Simulation summary

## TiSiC2 (space group P3m1)
DFT (PBE) results
hole mass (harmonic mean over directions): 0.745 m_e

## Ge2Si3 (space group R3m), +3% (0001) biaxial strain
DFT (PBEsol) results
volume: 22 Å³ per atom

## Pb2ZrTiO6 (space group Pmm2), -2.25% (001) biaxial strain
DFT (PBEsol) results
volume: 14 Å³ per atom

## ZnSiN2 (space group R3m)
DFT (PBE) results
remark: without LO-TO splitting
highest zone-center phonon frequency: 985 cm⁻¹

## SrZrGaSb (space group Amm2), under uniaxial strain of -1% in the [100] direction
SevenNet-0 (machine-learned potential) results
remark: doubtful: it relaxed to a cell whose proportions differ from the given one's by over 8%
energy relative to the unstrained cell: 0.366 meV/atom
uniaxial stress, positive in tension: -0.423 GPa

## KAsO2 (space group R-3m)
DFT (r2SCAN) results
lowest optical phonon at the zone centre (negative if imaginary): -268.7 cm⁻¹

## Ti3NiSi4 (space group Pm), +1.5% uniaxial strain along [010]
DFT (LDA) results
density of states within about 0.2 eV of the Fermi level: 0.485 states/eV per atom
energy relative to the unstrained cell: 0.560 meV/atom
uniaxial stress, positive in tension: 0.851 GPa

## Ag5CuGaSn (space group Pmm2), under uniaxial strain of +1.5% in the [100] direction
revTPSS results
density of states within about 0.2 eV of the Fermi level: 0.282 states/eV per atom